DFT results

crystal; space group; system; method; shear modulus (VRH average) [GPa]; VRH Young's modulus [GPa]; elastic constant C11 [GPa]; elastic constant C12 [GPa]; elastic constant C13 [GPa]; elastic constant C33 [GPa]; measured
titanium dioxide; P42/mnm, #136; in the unit cell of SnO2; PET-OMat-S (machine-learned potential); 68.57; 159.1; 119.1; 13.66; 77.37; 239.3; unstrained TiO2 (rutile, P42/mnm): shear modulus = 115 GPa (isotropic average), Young's modulus = 283 GPa (ceramic), C11 = 271.4 GPa (single crystal, 298 K, adiabatic), C12 = 176 GPa (single crystal, 293 K), C13 = 149 GPa (single crystal, 293 K), C33 = 484 GPa (single crystal, 293 K)